DFT results

We ran rMS-RPBEl on ordered Mg₀.₁₂₅Zn₀.₈₇₅S₀.₈₇₅Se₀.₁₂₅ [P3m1] (remark: doubtful: it includes the strain energy of another functional's geometry) and found that its ΔEf is -0.7 eV/atom.

We ran SevenNet-0 (machine-learned potential) on the lead gallium oxide Pb₃Ga₂O₆ [I4/mmm] and found that its ΔEf is -1.3 eV/atom.

We ran BEEF-vdW on ordered In₀.₅Ga₀.₅PO₄ [C2] and found that its ΔEf is -2.1 eV/atom.

When NiSiP [F4̄3m] is calculated with RPA@r²SCAN, the ΔEf is 0.0 eV/atom.

When InGa4As2Sb3 [Imm2] is calculated with DFT-LDA, the ΔEf is -0.2 eV/atom.

When the silver cadmium aluminum sulfide AgCdAlS₃ [Cm] is calculated with DFT (PBEsol), the ΔEf is -0.7 eV/atom.

When the lead magnesium platinum telluride Pb₃MgPtTe₅ [R3m] is calculated with hybrid DFT (HSE06), the ΔEf is -0.4 eV/atom.

We ran DFT (PBEsol) on ordered CaLaAl₀.₅Ga₁.₅Si₂ [Cm] and found that its ΔEf is -0.6 eV/atom.

When BaSrPdGa [R3m] is calculated with DFT (PBEsol), the ΔEf is -0.5 eV/atom.

We ran PET-OMat-S+D3(BJ) (machine-learned potential) on KBaBi [F-43m] and found that its ΔEf is -0.6 eV/atom.

We ran hybrid DFT (HSE06) on LaCu₄ intermetallic [I4/mmm] and found that its ΔEf is -0.1 eV/atom.

When ordered Ba₂NBr₀.₅I₀.₅ [R3̄m] is calculated with PET-MAD-S 1.6 (machine-learned potential), the ΔEf is -1.5 eV/atom.

We ran hybrid DFT (HSE06) on the sodium tantalum arsenide NaTaAs₂ [I4̄2d] and found that its ΔEf is -0.2 eV/atom.

We ran DFT (PBEsol) on the potassium palladium oxide K₂PdO₃ [C2/m] and found that its ΔEf is -1.0 eV/atom.

We ran SCAN on ordered Rb₀.₇₅K₀.₂₅I [Cmmm] (remark: doubtful: it includes the strain energy of another functional's geometry) and found that its ΔEf is -1.8 eV/atom.

When the rubidium lithium scandium chloride Rb₂LiScCl₆ [Fm3̄m] is calculated with DFT (PBEsol), the ΔEf is -2.1 eV/atom.

When SrLaSbS [R3m] is calculated with DFT (r2SCAN), the ΔEf is -1.9 eV/atom.

We ran r²SCAN+SOC on AlZr₂Sn intermetallic [I4/mmm] and found that its ΔEf is -0.5 eV/atom.

When SrCd₂Ga₂ intermetallic [I4/mmm] is calculated with PBEsol+D3 (remark: doubtful: it includes the strain energy of another functional's geometry), the ΔEf is -0.4 eV/atom.

When Co₇Au intermetallic [Fm3̄m] is calculated with r²SCAN+rVV10, the ΔEf is 0.1 eV/atom.

When Zr₃V₂CN₄ [P3m1] is calculated with hybrid DFT (HSE06) (remark: doubtful), the ΔEf is -1.0 eV/atom.

When the lithium barium sulfide Li₂BaS₂ [I4/mmm] is calculated with PBEsol+D3(BJ), the ΔEf is -1.8 eV/atom.

When the tantalum molybdenum nitride TaMoN [P4/nmm] is calculated with hybrid DFT (HSE06) (remark: doubtful: it includes the strain energy of another functional's geometry), the ΔEf is -0.9 eV/atom.

When ordered GaP₀.₂₅As₀.₇₅ [Pmm2] is calculated with DFT (PBEsol), the ΔEf is -0.3 eV/atom.